First-principles data

Co2Ru4Ni6Cu3 [C2/m], -0.75% uniaxial strain along [010] by r²SCAN → magnetization M 0.5 μ_B/atom